Calculated properties

- the transition state of the gas-phase ligand exchange Ni(CH2CHCH2)Cp + BH3 → NiHCp + BH2CH2CHCH2, singlet path, step 1 of 2: ωB97X-D3(BJ) Ni–C distance (bond broken in the reaction) 1.94 Å, Mayer bond order of the reaction's scissile Ni–C bond 1.81, B–H distance (bond broken in the reaction) 1.21 Å, Mayer bond order of the reaction's scissile B–H bond 0.86, Ni–H distance (bond formed in the reaction) 2.16 Å, bond order (Mayer) of the Ni–H bond formed on going from reactants to products 0.11
- reaction Mo(EtCp)2* → Mo(cyclo[C(CH2CH2)CHCHCHCH])(EtCp)* + H* on Mo(110): rev-vdW-DF2 C-H bond length in the transition state (breaking bond) 1.55 Å, absolute value of the transition-state imaginary frequency, frozen slab 1011 cm⁻¹, net QTAIM charge on the adsorbate in the transition state -1.53 e, zero-point energy contribution to the forward activation barrier -0.17 eV
- RhH(PF3)* → Rh(PF3)* + H* on Al/Rh-terminated RhAl(110): RPBE//rev-vdW-DF2 (remark: this method puts whole depositions too far uphill) ΔEr (each adsorbed species calculated separately) 0.20 eV
- gas-phase reaction BH2(iPr) → BH3 + propene: ωB97M(2)//PBE0-D3(BJ) (remark: not checked against measurements) molar enthalpy of reaction, Δ_rH_m, at 298 K 126.0 kJ mol⁻¹
- monoclinic HfO2, yttrium–nitrogen defect pair (Y_Hf–N_O), charge +4, at a 3-fold site of O, C1 symmetry, local vibrational mode: the 2nd highest of 3, mainly a stretch of O-N: r²SCAN fraction of the mode's kinetic energy localized on the defect's N atom 0.62, normalized kinetic energy distribution (KED) weight in the mode for a neighboring O atom 1.28 Å away from the defect's N 0.35
- clean W(110), (tert-butylimido)tris(dimethylamido)tantalum adsorbed on a full inhibitor layer of butanethiol (bound by BuSH → C4H9* + S* + ½ H2; 2.7 per nm²), less one molecule per cell,, slab cell with a surface area of 1.48 nm²: transition-state theory on optB88-vdW//r2SCAN+rVV10 (remark: not checked against measurements; the inhibitors move aside, over an unknown barrier; with estimated vibrations) log10 of the first-order rate constant for molecular desorption in s⁻¹ at 150 °C 11.3
- Ru(0001) with a quarter monolayer of atomic oxygen adsorbed at hcp hollows in a (2×2) arrangement, Br atom (bonded to 3 Ru of the surface; one of 2 alike) of reacted SiBr4 (split into Br2Si (on O and Ru) and 2 × Br (on Ru)), θ = 0.99 nm⁻²: r2SCAN+rVV10 (remark: other products may be lower) smallest r(Br–Ru) to a substrate atom 2.58 Å, d_max(Br–Ru_surf) 2.62 Å, height above the topmost non-hydrogen atom of the adsorbate-free surface 1.0 Å
- beta-N4Si3 [P6_3/m], carbon dopant on a silicon site, charge -3, spin 1/2, about C1 symmetry, nucleus: N with 1 C at 1.45 Å and 2 Si at 1.74 Å, 1.45 Å from the atom with the most spin: HSE (remark: this charge is never the stable one) ¹⁴N A-tensor eigenvalue of smallest magnitude 5.01 MHz, intermediate-magnitude principal value of the ¹⁴N hyperfine tensor -5.93 MHz, A(¹⁴N) principal value (largest in magnitude) -6.80 MHz, core-polarization correction to the ¹⁴N Fermi-contact hyperfine coupling -2.90 MHz
- Al [Fm-3m], cleavage fracture on a (111) plane decorated with Au_Al substitutional defects, Γ_Au = 3.63 nm⁻² (1 per 4 primitive 2D cells), cell charge q = 0, cleaved between atomic planes spaced by 2.30 Å: r²SCAN rigid decohesion energy at an opening of 0.25 Å 0.156 J/m2, rigid decohesion energy at an opening of 0.45 Å 0.396 J/m2, rigid decohesion energy at an opening of 0.65 Å 0.645 J/m2, rigid decohesion energy at an opening of 0.9 Å 0.911 J/m2, rigid decohesion energy at an opening of 1.4 Å 1.272 J/m2, rigid decohesion energy at an opening of 2.2 Å 1.553 J/m2
- gas-phase fragmentation of the ReCl3⁻ anion to Cl⁻ and neutral ReCl2: ωB97M-V//ωB97X-D3(BJ) (remark: not checked against measurements; a ground state's spin is unsure; the ion may have a lower form) 0 K dissociation energy 2.25 eV
- amorphous In-Ga-Zn-O (In:Ga:Zn = 2:1:1), O atom (bonded to 2 Ga and 1 Zn at 1.84 to 2.02 Å), quenched, defect-free, sample ID 4: HSE06 on r2SCAN geometries (remark: such values missed their lab check; a learned potential made the glass) ¹⁷O quadrupolar coupling constant C_Q 5.48 MHz
- clean Co(0001), surface Co atom (bonded to H and 9 Co; level with the adsorbate-free surface's top heavy atom; one of 6 alike) beside reacted AsH3 (split into As (on Co) and 3 × H (on Co)), θ = 1.19 nm⁻²: r2SCAN ΔSCF on r2SCAN+rVV10 geometries (remark: its lab check passed, but had no case like this; other products may be lower; about the mean of a spin-split line) ΔEB(Co 2p3/2) relative to the substrate line -0.03 eV, initial-state contribution to the Co 2p3/2 core-level shift relative to the substrate peak -0.04 eV, Co 2p3/2 final-state shift vs. the substrate line 0.01 eV
- wurtzite AlN [P6_3mc], nitrogen–boron defect pair (N_i–B_Al), most stable configuration of each charge state: DD-r2SCAN (remark: not checked against measurements) lowest principal value of the force dipole tensor at defect charge q = 0 (positive when it dilates the crystal) -7.0 eV, intermediate eigenvalue of the elastic dipole tensor in charge state 0 (positive for lattice expansion) -5.5 eV, maximum eigenvalue of the elastic dipole tensor Pij for q = 0 (positive = expansive) 13.9 eV
- AlN with 33.3% cation-site Lu doping in the layered-hexagonal (h-BN-type) phase, layers held planar, no applied stress, one SQS realization with cell contents Al32Lu16N48: r²SCAN (remark: not checked against measurements) a 3.486 Å, cell length c 4.457 Å
- diamond cubic Si [Fd-3m], fluorine–zinc defect pair (F_i–Zn_Si), charge +1, spin 1, about Cs symmetry, nucleus: Si with 4 Si at 2.34 to 2.36 Å, 5.76 Å from the atom with the most spin: DD-PBE0 on HSE06 geometries (remark: the ground state is unsure; not fully relaxed; sensitive to the k-mesh) spin density integrated over the atom's Voronoi cell 0.014 electrons
- isolated neutral Sr–Pd diatomic system, lowest state found, classical two-body scattering using the repulsive portion of V(R), COM collision energy: scalar-relativistic MP2 (remark: not checked against measurements; less sure, as one determinant describes the pair poorly) transport cross-section σtr at E = 1000 eV 1.75 Å², transport cross-section σtr at E = 3000 eV 0.914 Å²
- decomposition of adsorbed CH3CH2CH2C to adsorbed CH3CH2CHC and adsorbed H on silicon-terminated TiSi(210) (indexed with b < c < a): r2SCAN+rVV10//rev-vdW-DF2 (remark: not checked against measurements) ΔEr (each adsorbed species calculated separately) 0.33 eV
- one Mo atom on a substrate-free 1T-SnS2 single layer with an isolated S vacancy in the upper atomic plane of S: RPBE on r2SCAN+rVV10 geometries (remark: not checked against measurements; the highest hop lies on one face, not in the crossing) penetration barrier through the sheet from the most stable site 2.95 eV
- the aqueous cleavage of the Ga-O bond of Ga(OH)F(H2O)-OGa(OH)2(H2O) (a cluster model of Ga2O3) by H2O2 (keeping its O-O bond), 3 further explicit waters, etchant at 1 mol/L, a path on which the metal first binds the new group: ωB97M-V/SMD//B3LYP-D4 (remark: this method missed its lab check; the metal has fewer neighbors than in many solids, so may react far more easily than its film; the metal may hold too few waters; ωB97M-V's barriers on metals are below measured ones; forms with a further bridge, which can be much lower, were left out) Gibbs free energy barrier at 25 °C (largest rise from the reactants or any preceding minimum) 48.0 kJ mol⁻¹, log10 of the Eyring rate constant per bond (s⁻¹) at 25 °C and 1 M etchant 4.4
- tetragonal ZrO2:Mg,W (P42/nmc, 3.12% Mg and 3.12% W relative to all cations), no applied stress, one SQS realization with cell contents Zr30MgWO64: r2SCAN+rVV10 (remark: not checked against measurements) min(apc, bpc, cpc) 5.079 Å, intermediate-length cell edge in the pseudocubic setting 5.081 Å, pseudocubic long-axis length 5.220 Å
- product complex for the gas-phase silylation reaction Rh(CH2CHCH2)3 + SiHCl3 → Rh(CH2CHCH2)2(SiCl3) + CH3CHCH2, spin multiplicity 1: r2SCAN-D4//ωB97X-D3(BJ) (remark: not checked against measurements) H(298 K) − ΣH(free reactants, 298 K) -115.6 kJ mol⁻¹
- amorphous InGaZnO4 (cooled at 3 K/ps), Zn atom (with a share of the trapped electrons; neighbours O at 2.06 and 2.08 Å; nearest metal Zn at 2.53 Å; 1.34 Å from the defect) at an O vacancy holding one H (charge -1; as H on metal; the missing O was bonded to 2 Ga and 2 Zn; nearest metals Zn at 1.3 Å, Zn at 1.6 Å, Ga at 2.3 Å, In at 2.8 Å and Ga at 3.2 Å): LAK ΔSCF on r2SCAN geometries (remark: not checked against measurements; a learned potential made the glass; it may ionize in a larger cell; metals trap two of the electrons, and in HSE06 such forms are almost never as stable as charge +1; without the cell's charged background, about 0.2 eV higher per unit of positive charge) zinc 2p core-level binding energy minus its mean value in the film without defects 0.00 eV
- Si2ON2 [Cmc21], Ti on Si's site: r²SCAN (remark: this charge state isn't settled) shortest Ti–O separation, defect charge +1 1.84 Å, titanium displacement from the lattice site in the +1 charge state 0.13 Å
- the first transition state in the aqueous cleavage of the Si-N bond of Si(NHSiH3)2(OH)-NHSiH3 (a cluster model of silicon nitride) by two HF, 3 further explicit waters, etchant at 1 mol/L, its parts already together, associative path; at this point: Si-F forms and H transfer: ωB97M-V/SMD//B3LYP-D4 Si-N WBO (bond to leaving group) 0.54, net atomic charge of the silicon centre from intrinsic atomic orbitals 1.80 e, IAO partial charge of the leaving nitrogen atom -0.95 e, Wiberg bond index of the forming Si–F bond 0.10